Computed values

formula	space group	system	theory	remark	result
ditantalum nitride (Ta2N)	#164	self-supporting film (orientation (0001), thickness 1.96 nm), 12-atomic-layer slab, both surfaces Ta-terminated, unrelaxed spacing of 1.26 Å to the subsurface N layer, T = 300 K, transport along [1-100]	r²SCAN	not checked against measurements	ballistic conductance per width 14.3 G₀/nm; ballistic conductance per cross-sectional area 0.567 ×10¹⁵ S/m²; ratio to the bulk's ballistic conductance per area 0.803; ratio to the bulk's conductivity (at the same constant relaxation time) 0.592
Ni2Al3	#164	self-supporting film (orientation (10-10), thickness 0.76 nm), 7 atomic planes, both outermost planes Al, [0001] transport at 300 K	r²SCAN	not checked against measurements	ballistic conductance per width 3.15 G₀/nm; ballistic conductance per cross-sectional area 0.320 ×10¹⁵ S/m²; ratio to the bulk's ballistic conductance per area 0.748; ratio to the bulk's conductivity (at the same constant relaxation time) 0.626
TaP	I41md	free-standing 0.57 nm thick (001) film, 4 atomic layers, unlike faces with the top one Ta-terminated, with 9 H atoms/nm² adsorbed in an ordered layer on the top face, 300 K, current along the less conductive in-plane <100> axis	PBEsol on rescaled r2SCAN geometries	not checked against measurements; the relaxation wasn't fully converged; functionals differ widely on its moments	ballistic conductance per width (Fermi level shifted by -0.2 eV) 3.50 G₀/nm; ballistic conductance per width (Fermi level shifted by -0.1 eV) 2.57 G₀/nm; ballistic conductance per width (Fermi level shifted by +0.1 eV) 3.49 G₀/nm; ballistic conductance per width (Fermi level shifted by +0.2 eV) 2.14 G₀/nm
copper (Cu)	#225	self-supporting film (orientation (111), thickness 1.24 nm), 6 atomic layers thick, top surface covered by an ordered chlorine overlayer at 9 atoms nm⁻², T = 300 K, current ∥ [10-1]	PBEsol on rescaled r2SCAN geometries	not checked against measurements; the adsorbed atoms are so close that they probably repel and overlap	ballistic conductance per width (Fermi level shifted by -0.2 eV) 15.4 G₀/nm; ballistic conductance per width (Fermi level shifted by -0.1 eV) 16.3 G₀/nm; ballistic conductance per width (Fermi level shifted by +0.1 eV) 15.5 G₀/nm; ballistic conductance per width (Fermi level shifted by +0.2 eV) 14.8 G₀/nm